First-principles data

VCrIr3Mn3 [P-6m2, hexagonal] (uniaxial strain ε = -1% along [11-20]) was studied in HSE06 (remark: doubtful: the cells may differ in a second way, such as a distortion that only some of them made, so their differences needn't come from the stated change), where its near-Fermi-level density of states (DOS, window half-width ≈ 0.2 eV) equals 0.635 states/eV per atom, its E(ε) − E(0) equals -27.41 meV atom⁻¹ and its axial stress under uniaxial loading (tensile positive) equals 1.706 GPa.

IrTiCu6 [P4/mmm, tetragonal] was studied in WC, where its near-Fermi-level density of states (DOS, window half-width ≈ 0.2 eV) equals 0.940 states/eV per atom.